Simulation summary

crystal & space group & system & method & strain perpendicular to the (0001) plane [%] \\
\hline
2H-CuGaO2 & #194 & +1% biaxial strain in the (0001) plane & DFT (PBEsol) & -0.433 \\
wurtzite InAs & #186 & +2% biaxial strain in the (0001) plane & DFT (PBEsol) & -1.142 \\